Simulation summary

[MACE-MPA-0+D3(BJ) (machine-learned potential)] trigonal In3AlGa2P3As3 (space group P31c): bulk modulus B_0 = 67 GPa
[r²SCAN] monoclinic CoPtNi2Si4 (space group Pm): smallest first-neighbour distance of cobalt = 2.283 Å, maximum first-shell Co–neighbour separation r_max = 2.809 Å
[LDA] alpha-PbO (space group P4/nmm), -1.5% biaxial strain in the (001) plane, other dimensions held: lowest q = 0 optical phonon frequency ν_opt (minus sign if imaginary) = 93.20 cm^-1
[r²SCAN] cubic tricobalt tetroxide (Co3O4) (space group Fd-3m) (remark: not the ground state): calculated VBM–CBM gap = 1.05 eV